DFT results

| compound | space group | case | method | result |
|---|---|---|---|---|
| Sb2S3 | R-3m, No. 166 | (0001)-plane biaxial strain: +2.4% | PBE+D3(BJ) | E(ε) − E(0) 8.766 meV atom⁻¹; ⟨σ∥⟩ (tension positive) 2.438 GPa |
| Na2ZnBr4 | Pnma, No. 62 | (001)-plane biaxial strain: -1.5% | DFT (r2SCAN) | E(ε) − E(0) 1.378 meV atom⁻¹; ⟨σ∥⟩ (tension positive) -0.394 GPa |
| Cd2HgS3 | P3m1, No. 156 | (0001)-plane biaxial strain: +1% | Stillinger-Weber (force field) | E(ε) − E(0) 1.962 meV atom⁻¹; ⟨σ∥⟩ (tension positive) 1.255 GPa |
| Ba2LaNbO6 | C2/m | +1.5% biaxial strain in the (010) plane | PET-OMat-S (machine-learned potential) | E(ε) − E(0) 4.689 meV atom⁻¹; ⟨σ∥⟩ (tension positive) 2.916 GPa |
| ZrPt3Si4 | Pm, No. 6 | (001)-plane biaxial strain: +1.5% | SevenNet-l3i5 (machine-learned potential) | E(ε) − E(0) 2.854 meV atom⁻¹; ⟨σ∥⟩ (tension positive) 1.782 GPa |
| KLaTi2O6 | Amm2, No. 38 | (001)-plane biaxial strain: -2% | DFT (PBEsol) | E(ε) − E(0) 12.37 meV atom⁻¹; ⟨σ∥⟩ (tension positive) -8.372 GPa |
| Mo2S3Te | Imm2, No. 44 | +1.6% uniaxial deformation along [100] | PET-MAD-S 1.6+D3(BJ) (machine-learned potential) | E(ε) − E(0) 2.613 meV atom⁻¹; σ (uniaxial, tension positive) 2.597 GPa |
| infinite-layer CaCoO2 | P4/mmm, No. 123 | +2% uniaxial deformation along [100] | rigid-ion Morse (force field) | E(ε) − E(0) 2.626 meV atom⁻¹; σ (uniaxial, tension positive) 3.352 GPa |
| KNaCo4Se4 | C2/m | +1.5% biaxial strain in the (001) plane, other dimensions held | SevenNet-l3i5 (machine-learned potential) | E(ε) − E(0) 2.441 meV atom⁻¹; ⟨σ∥⟩ (tension positive) 1.307 GPa |
| Ge2N2O | Cmc2_1, No. 36 | (010)-plane biaxial strain: -1% | PET-OMat-S (machine-learned potential) | E(ε) − E(0) 1.874 meV atom⁻¹; ⟨σ∥⟩ (tension positive) -2.125 GPa |
| InGaP2 | Cm | -0.75% uniaxial strain along [100] | PET-OMat-S (machine-learned potential) | E(ε) − E(0) 0.388 meV atom⁻¹; σ (uniaxial, tension positive) -0.732 GPa |
| Ta3Nb3As2P4 | Cm, No. 8 | (001)-plane biaxial strain: -1% | PET-OMAD-S (machine-learned potential) | E(ε) − E(0) 2.618 meV atom⁻¹; ⟨σ∥⟩ (tension positive) -2.678 GPa |